Simulation summary

r2SCAN+SOC predicts that Pt2AuZn3 (P4/mmm) (at 3 GPa) has a near-Fermi-level density of states (DOS, window half-width ≈ 0.2 eV) of 0.257 states/eV per atom.

SCAN gives ordered Ge0.75Sn0.25 (P3m1, trigonal) a near-Fermi-level density of states (DOS, window half-width ≈ 0.2 eV) of 0.163 states/eV per atom.

GGA-PBEsol gives PtMn (Pm-3m) (remark: not the ground state) a near-Fermi-level density of states (DOS, window half-width ≈ 0.2 eV) of 0.609 states/eV per atom, an average Fermi velocity of 5.706 10⁵ m/s, a spin polarization around the Fermi energy of -40.13 % and a largest local magnetic moment (spin contribution) of 3.904 μB. Measurements on PtMn (P4/mmm) find an ordered moment of 4.3 μB (for Mn, neutron diffraction).

TASK gives In3GaP4 (R-3m) a near-Fermi-level density of states (DOS, window half-width ≈ 0.2 eV) of 0.463 states/eV per atom.

r2SCAN meta-GGA gives Cu4MgPt (F-43m, cubic) a near-Fermi-level density of states (DOS, window half-width ≈ 0.2 eV) of 0.344 states/eV per atom, a Drude plasma energy ħω_p averaged over directions of 5.698 eV and a ⟨ρλ⟩ (orientational average) of 10.77 10⁻¹⁶ Ω m².

DFT-LDA gives CsNaMoCl6 (P312) (+1.2% biaxial strain in the (0001) plane) a near-Fermi-level density of states (DOS, window half-width ≈ 0.2 eV) of 0.828 states/eV per atom, a spin polarization around the Fermi energy of 100 % and a largest local magnetic moment (spin contribution) of 1.819 μB.

r2SCAN-L predicts that GaOSc3 (Pm-3m, cubic) has a near-Fermi-level density of states (DOS, window half-width ≈ 0.2 eV) of 0.626 states/eV per atom.

vdW-DF predicts that ScTa5 (Cmmm) has a near-Fermi-level density of states (DOS, window half-width ≈ 0.2 eV) of 1.517 states/eV per atom.

r2SCAN meta-GGA gives FeRh2Zr3 (P4/mmm, tetragonal) a near-Fermi-level density of states (DOS, window half-width ≈ 0.2 eV) of 0.737 states/eV per atom, a spin polarization around the Fermi energy of 18.61 % and a largest local magnetic moment (spin contribution) of 1.898 μB.

HSE06 hybrid DFT gives CoNiZn2 (P4/mmm, tetragonal) a near-Fermi-level density of states (DOS, window half-width ≈ 0.2 eV) of 0.254 states/eV per atom, a spin polarization around the Fermi energy of -17.29 % and a largest local magnetic moment (spin contribution) of 1.882 μB.

r2SCAN+D3(BJ) predicts that Cu3Mg2W (P4/mmm, tetragonal) (cell parameters taken from Mg2WRh3) has a near-Fermi-level density of states (DOS, window half-width ≈ 0.2 eV) of 0.402 states/eV per atom.

DFT-LDA predicts that Sc2Ta3Zn (P4/mmm, tetragonal) has a near-Fermi-level density of states (DOS, window half-width ≈ 0.2 eV) of 0.957 states/eV per atom.

optB86b-vdW gives InRuZr2 (P4/mmm, tetragonal) a near-Fermi-level density of states (DOS, window half-width ≈ 0.2 eV) of 0.869 states/eV per atom and an average Fermi velocity of 2.749 10⁵ m/s.

r2SCAN meta-GGA predicts that AgCuIn2Ni2 (P3m1, trigonal) ((11-20) biaxial strain, ε = -3%) has a near-Fermi-level density of states (DOS, window half-width ≈ 0.2 eV) of 0.448 states/eV per atom and a ⟨σ∥⟩ (tension positive) of -6.846 GPa.

MS-B86bl predicts that IrPt (I41/amd, tetragonal) has a near-Fermi-level density of states (DOS, window half-width ≈ 0.2 eV) of 1.086 states/eV per atom and an average Fermi velocity of 4.628 10⁵ m/s.

GGA-PBEsol gives Rh5Ti3 (P4/mmm, tetragonal) a near-Fermi-level density of states (DOS, window half-width ≈ 0.2 eV) of 0.866 states/eV per atom.

r2SCAN+SOC predicts that LuMgZn (P-62m, hexagonal) (cell parameters taken from MgLaZn) has a near-Fermi-level density of states (DOS, window half-width ≈ 0.2 eV) of 0.740 states/eV per atom.

r2SCAN meta-GGA predicts that GeIn3 (I4/mmm, tetragonal) (remark: doubtful) has a near-Fermi-level density of states (DOS, window half-width ≈ 0.2 eV) of 0.441 states/eV per atom.

HSE06 hybrid DFT predicts that Sn2Sr (I41/amd, tetragonal) has a near-Fermi-level density of states (DOS, window half-width ≈ 0.2 eV) of 0.371 states/eV per atom.

GGA-PBEsol gives Cu2Se5Sr2Ti (C2/m, monoclinic) a near-Fermi-level density of states (DOS, window half-width ≈ 0.2 eV) of 0.216 states/eV per atom, a modulus of rigidity (Hill average) of 25.97 GPa, a Hill Young's modulus EH of 67.08 GPa, a Poisson's ratio νH in the Hill approximation of 0.291, a longitudinal wave speed cL in a polycrystal of 3.954 km/s and a vt (polycrystal) of 2.145 km/s.

DFT-LDA gives Al6FeGa2 (P-62m, hexagonal) a near-Fermi-level density of states (DOS, window half-width ≈ 0.2 eV) of 0.309 states/eV per atom, a spin polarization around the Fermi energy of 8.97 % and a largest local magnetic moment (spin contribution) of 0.394 μB.

HSE06 hybrid DFT gives Ta5Cr (P4/mmm) a near-Fermi-level density of states (DOS, window half-width ≈ 0.2 eV) of 0.991 states/eV per atom.

PBEsol+D3(BJ) predicts that AgAl5 (P-62m, hexagonal) has a near-Fermi-level density of states (DOS, window half-width ≈ 0.2 eV) of 0.394 states/eV per atom.

HSE06 hybrid DFT gives Ru4Ta2W3 (P-3m1, trigonal) (remark: doubtful) a near-Fermi-level density of states (DOS, window half-width ≈ 0.2 eV) of 0.691 states/eV per atom.